{"compound": "ordered BiOI0.75Cl0.25", "space_group": "No. 38", "method": "HSE06", "calculated layer band gap [eV]": 2.35}
{"compound": "ordered Hf0.75Zr0.25S2", "space_group": "No. 166", "method": "HSE06", "calculated layer band gap [eV]": 2.06}
{"compound": "AlPSe", "space_group": "No. 11", "method": "HSE06", "calculated layer band gap [eV]": 1.69}
{"compound": "AgLuP2S6", "space_group": "No. 163", "method": "r2SCAN+rVV10", "calculated layer band gap [eV]": 2.65}
{"compound": "AuBO3", "space_group": "No. 14", "method": "HSE06", "calculated layer band gap [eV]": 2.78}
{"compound": "Ac2Br8Cd", "space_group": "No. 12", "method": "HSE06", "calculated layer band gap [eV]": 4.45}
{"compound": "LuBr2Cl", "space_group": "C2/m", "method": "r2SCAN+rVV10", "calculated layer band gap [eV]": 4.86, "calculated layer least direct gap [eV]": 4.93}
{"compound": "ordered Mg0.25Cd0.75Cl2", "space_group": "No. 166", "method": "HSE06", "calculated layer band gap [eV]": 5.58}
{"compound": "GeMgO3", "space_group": "No. 11", "method": "HSE06", "calculated layer band gap [eV]": 5.76}
{"compound": "RuSe2", "space_group": "No. 11", "method": "HSE06", "calculated layer band gap [eV]": 1.68}
{"compound": "AlFO", "space_group": "No. 59", "method": "HSE06", "calculated layer band gap [eV]": 7.70}
{"compound": "Cl6Na2Pd", "space_group": "No. 148", "method": "HSE06", "calculated layer band gap [eV]": 3.13}
{"compound": "C16H20Mo6N6NiO22", "space_group": "No. 2", "method": "r2SCAN+rVV10", "calculated layer band gap [eV]": 2.05, "calculated layer least direct gap within one spin [eV]": 2.07}
{"compound": "EuUI6", "space_group": "C2/c", "method": "HSE06", "calculated layer band gap [eV]": 1.43}
{"compound": "C7H14ClN10NdO6", "space_group": "P-1", "method": "HSE06", "remark": "4f levels left out", "calculated layer band gap [eV]": 5.46}
{"compound": "CdI4V", "space_group": "No. 12", "method": "HSE06", "calculated layer band gap [eV]": 2.79}
{"compound": "UOIBr", "space_group": "Pc", "method": "HSE06", "calculated layer band gap [eV]": 1.92}
{"compound": "Ba6PPt", "space_group": "No. 12", "method": "r2SCAN+rVV10", "calculated layer band gap [eV]": 0.00}
{"compound": "MgPSe2S", "space_group": "C2/m", "method": "HSE06", "calculated layer band gap [eV]": 3.27}
{"compound": "Co3CrO8", "space_group": "C2/m", "method": "HSE06", "calculated layer band gap [eV]": 2.13}
{"compound": "C8H12N2NiO4S2", "space_group": "No. 4", "method": "HSE06", "calculated layer band gap [eV]": 5.13}
{"compound": "GaAl2Te3", "space_group": "C2/m", "method": "HSE06", "calculated layer band gap [eV]": 2.40}
{"compound": "Br3IPbSn", "space_group": "No. 63", "method": "r2SCAN+rVV10", "calculated layer band gap [eV]": 2.37, "calculated layer least direct gap [eV]": 2.54, "calculated layer band gap with spin-orbit coupling [eV]": 1.82}
{"compound": "GeAsP", "space_group": "C2", "method": "r2SCAN+rVV10", "calculated layer band gap [eV]": 1.99, "calculated layer least direct gap [eV]": 2.31}
{"compound": "Ca2I6Sn", "space_group": "No. 162", "method": "HSE06", "calculated layer band gap [eV]": 3.84}
{"compound": "Th2H2TeSe2", "space_group": "R-3m", "method": "HSE06", "calculated layer band gap [eV]": 3.19}
{"compound": "AlSe", "space_group": "No. 194", "method": "HSE06", "calculated layer band gap [eV]": 2.68}
{"compound": "TlAgTeO3", "space_group": "Iba2", "method": "HSE06", "calculated layer band gap [eV]": 3.72}
{"compound": "Bi2Sr2Te5", "space_group": "No. 164", "method": "HSE06", "calculated layer band gap [eV]": 1.74}
{"compound": "AuF6Ge", "space_group": "No. 2", "method": "HSE06", "calculated layer band gap [eV]": 3.15}
{"compound": "RbGeH", "space_group": "P21/m", "method": "HSE06", "calculated layer band gap [eV]": 0.68}
{"compound": "Cl2NbS2", "space_group": "No. 12", "method": "HSE06", "calculated layer band gap [eV]": 2.72}